crystal	symmetry	system	theory	remark	result
Rb2NaZnF6	Fm-3m	-	PBEsol	-	formation energy -2.4 eV/atom
HgHf2Ti	P4/mmm, no. 123	at the lattice parameters of MgHf2Ti	PET-MAD-S 1.6 (machine-learned potential)	-	lowest zone-centre optic mode frequency (negative when imaginary) 62.11 cm^-1
NaAg3Br3I	P4/mmm, no. 123	-	PBE0	-	volume 26 Å³/atom
SnHg3ZnS5	R3m, no. 160	-	r2SCAN	without LO-TO splitting	highest optical phonon frequency at Γ 311 cm^-1
CuAgCoBr4	I-4, no. 82	+3% axial strain in the [110] direction	r2SCAN+rVV10	-	volume 27 Å³/atom
HfTi3Si2C6	P3m1, no. 156	-	r2SCAN	-	average electron effective mass 0.74 mₑ
Ga5N3As2	R3m, no. 160	(10-10) in-plane biaxial strain of +2%	PBEsol	-	total energy per atom referenced to zero strain 8.692 meV per atom; mean in-plane stress σ∥ (positive = tensile) 4.418 GPa
Ir4Pt2NiRhAl4	I4mm, no. 107	-	HSE06	-	bulk modulus 244 GPa
2H-VTe2	-	-	HSE06	-	theoretical electronic band gap 0.4 eV
RbInSe	Cmcm, no. 63	+2% uniaxial deformation along [010], cell otherwise fixed	mBJ	-	theoretical smallest valence-to-conduction band gap at the same k-point 0.618 eV
CsAuF4	Immm	-	r2SCAN	-	b lattice parameter 6.643 Å; theoretical density 5.945 g/cc; average distance from Cs to its 12 nearest neighbors 3.201 Å
PbHgSeTe	P-6m2	on the lattice of SnHgSeTe	LDA	-	mean density of states in a window of roughly ±0.2 eV centred on EF 0.202 states/eV per atom